Simulation summary

* monoclinic ZrO2 (P21/c), Cu on Zr's site, net spin 0 μB at charge -1 and 1 μB at charge -2: HSE06 hybrid DFT (remark: the spin is unsure; such barriers missed their lab check, and real ones can be far lower) classical activation energy for electron capture at charge -1, from the CC diagram 1.71 eV, electron capture barrier from Marcus theory (initial charge state -1) 1.70 eV
* monoclinic HfO2 (P2_1/c), vacancy-scandium pair (V_O–Sc_Hf), 4-fold Hf-coordinated O site, mean distance 2.20 Å, total magnetic moment 0 μB for q = -1 and 1 μB for q = -2: r2SCAN meta-GGA (remark: the pair isn't bound at some charges; one charge would lose its carrier to a band; such barriers missed their lab check, and real ones can be far lower) classical activation energy for electron capture at charge -1, from the CC diagram 0.22 eV
* InGaZnO4 (P2/m), Li on Zn's site next to interstitial F, with its cations ordered, net spin 1 μB at charge -1 and 0 μB at charge -2: HISS (remark: the pair isn't bound at some charges; such barriers missed their lab check, and real ones can be far lower) classical activation energy for electron capture at charge -1, from the CC diagram 0.02 eV, electron capture barrier from Marcus theory (initial charge state -1) 0.04 eV, Marcus barrier for hole capture in charge state -2 0.04 eV